First-principles data

At the r2SCAN level, AlInBa in Pnma shows a real part of the dielectric constant at a wavelength of 633 nm of 4.4 and an ε″(633 nm) of 30.
According to r2SCAN, BiPt6Pd5 in Immm has a real part of the dielectric constant at a wavelength of 633 nm of -15 and an ε″(633 nm) of 23.
According to r2SCAN+rVV10, LaSnSe in P4/nmm has a real part of the dielectric constant at a wavelength of 633 nm of 3.9 and an ε″(633 nm) of 4.0.
At the r2SCAN level, Nb2TaB6 in P6/mmm shows a real part of the dielectric constant at a wavelength of 633 nm of -14 and an ε″(633 nm) of 19.
At the r2SCAN level, Ga2Ni9W in P4/mmm shows a real part of the dielectric constant at a wavelength of 633 nm of -8.5 and an ε″(633 nm) of 31.
According to r2SCAN, Hf2InB in P63/mmc has a real part of the dielectric constant at a wavelength of 633 nm of 2.6 and an ε″(633 nm) of 11.
At the r2SCAN level, ZnNbTi2 in P4/mmm shows a real part of the dielectric constant at a wavelength of 633 nm of 5.8 and an ε″(633 nm) of 23.
At the r2SCAN level, PbHgNa2 in Cmcm shows a real part of the dielectric constant at a wavelength of 633 nm of -10 and an ε″(633 nm) of 21.
At the r2SCAN level, Al4CuCoY2 in Amm2 shows a real part of the dielectric constant at a wavelength of 633 nm of 0.57 and an ε″(633 nm) of 21.
At the r2SCAN level, Sr2Pd4SnSi3 in P-4m2 shows a real part of the dielectric constant at a wavelength of 633 nm of -11 and an ε″(633 nm) of 11.
According to r2SCAN+rVV10, Rb3AuPo in P63/m has a real part of the dielectric constant at a wavelength of 633 nm of 2.9 and an ε″(633 nm) of 0.74.
At the r2SCAN level, ZnAg5 in P-62m shows a real part of the dielectric constant at a wavelength of 633 nm of -23 and an ε″(633 nm) of 5.1.
According to r2SCAN, La2WC2 in P42/mnm has a real part of the dielectric constant at a wavelength of 633 nm of 2.4 and an ε″(633 nm) of 19.
According to r2SCAN, Sc2SbS in R-3m has a real part of the dielectric constant at a wavelength of 633 nm of 4.8 and an ε″(633 nm) of 10.
At the r2SCAN level, MgPd4In in Cmmm shows a real part of the dielectric constant at a wavelength of 633 nm of -7.6 and an ε″(633 nm) of 12.
According to r2SCAN, IrTa2Hf2 in I4/mmm has a real part of the dielectric constant at a wavelength of 633 nm of -0.22 and an ε″(633 nm) of 21.